DFT results

- F on O's site in amorphous In-Ga-Zn oxide (In:Ga:Zn = 2:1:3): HSE06 hybrid DFT (remark: a learned potential made the glass; not checked against measurements; some of the neutral vacancies are shallow in r2SCAN, and may ionise in a larger cell) standard deviation over sites of the Fermi level, counted upwards from the conduction band minimum, at which the ion takes two electrons and parts into a neutral O vacancy and a distant ion (charge +1) 0.30 eV
- substitutional Cl on the O site in amorphous In-Zn-O (In:Zn = 5:1): DD-PBE0 (remark: a learned potential made the glass; not checked against measurements; the sites that gave a value needn't be typical; some of the neutral vacancies are shallow in r2SCAN, and may ionise in a larger cell) standard deviation over sites of the Fermi level, counted upwards from the conduction band minimum, at which the ion takes two electrons and parts into a neutral O vacancy and a distant ion (charge +1) 0.52 eV
- Cl on O's site in amorphous In-Ga-Zn oxide (In:Ga:Zn = 1:2:1): HSE06 (relaxed in HSE06) (remark: a learned potential made the glass; not checked against measurements; the sites that gave a value needn't be typical) standard deviation over sites of the Fermi level, counted upwards from the conduction band minimum, at which the ion takes two electrons and parts into a neutral O vacancy and a distant ion (charge +1) 0.39 eV